Calculated properties

Q: What does ωB97X-D3(BJ) give for the SiH(CH3)2(OH) + H2O → SiH(CH3)(OH)2 + CH4 protolysis transition state in the gas phase (singlet pathway)?
A: The imaginary frequency magnitude is 1345 cm⁻¹, the length of the additional Si-H bond between the two reactants is 1.83 angstrom, the MBO(Si–H) for the additional bond between reactants 1 and 2 is 0.15 and the total Hirshfeld charge of the reactant 1 fragment is -0.03 e.

Task: estimate the PBEsol on rescaled r²SCAN geometries result for cleavage through a sheet of Ge on Ir sites in the (111) plane of Ir (Fm-3m) (3.91 Ge per nm² or 1 per 4 primitive cells of the plane, neutral cell, cut between atomic planes 2.22 Å apart) (remark: not checked against measurements).
Answer: rigid ΔW_sep per Ge atom (doped minus pure crystal) -1.00 eV, σ_max of the rigid traction–separation curve (estimated at the r²SCAN peak position) 38.4 GPa and peak traction change Δσ_max/σ_max,0 relative to the pure crystal (estimated at the r²SCAN peak opening) -14.0 %

Task: estimate the r²SCAN+rVV10 result for the band of the N-C stretch of CH2 bonded to C and N (mixed with the N-C stretch of CH3 bonded to N; the higher in wavenumber of 2 such; 3 modes per cell) at the reacting site after the step Si-H* + Hf(NEtMe)4 → Si-Hf(NEtMe)3* + HNEtMe on H-passivated Si0.5Ge0.5(100)-2×1 surface with one H atom per dimer atom (A_cell = 1.2 nm²) (remark: one random arrangement of the alloy; the product may have lower forms).
Answer: lowest harmonic frequency in the band 1176 cm⁻¹ and ω_harm (highest mode of the band) 1184 cm⁻¹

Task: estimate the r²SCAN with half a core hole result for an O atom (neighbours In at 2.07 Å (which has 5 O), In at 2.09 Å (6 O), In at 2.09 Å (6 O)) in amorphous In-Ga mixed oxide with a molar In-to-Ga ratio of 1:1 (pristine, quenched model 8, 1 eV broadening, energies calibrated against the measured ZnO peak) (remark: such values missed their lab check; a learned potential made the glass).
Answer: O K-edge absorption threshold (taken at a cross-section of 0.25 Mb) 531.34 eV, O K-edge XAS centroid (528–548 eV) 538.49 eV, location of the 1st of 2 maxima in the O K-edge absorption cross-section 533.4 eV and position of the 2nd of 2 oxygen K-edge absorption peaks 538.5 eV